Simulation summary

Task: estimate the r²SCAN result for Ba3HfO5 in Aem2, no. 39.
Answer: mass density 6.89 g/cm³, energy above the convex hull of competing phases 10 meV/atom and E_coh per atom 6.23 eV/atom